First-principles data

Task: estimate the r²SCAN result for the Si-C pair (Si on Ru's site and interstitial C) in Ru in P63/mmc (96-site supercell, 3.37 Å apart, sharing 3 host neighbours, C beside 6 Ru).
Answer: nearest C–Ru separation 2.00 Å